| crystal | symmetry | case | method | remark | result |
|---|---|---|---|---|---|
| Rb3AgI2 | Immm | - | DFT-r2SCAN | without LO-TO splitting | ω_max(Γ) 80 cm-1 |
| CaLaRu2Sn2 | P4mm | +4.5% biaxial strain in the (001) plane | DFT-PBEsol | - | density of states N(E) averaged over approximately EF ± 0.2 eV 0.626 states/eV per atom; strain energy per atom 51.31 meV per atom; ⟨σ∥⟩ (tension positive) 7.315 GPa |
| RbKMgH4 | I4mm | - | SCAN+rVV10 | doubtful | mh* (harmonic average over directions) 1.513 m_0 |
| Ti5Mo | P4/mmm | - | r2SCAN+SOC | - | cell volume per atom 16.9 Å3/atom |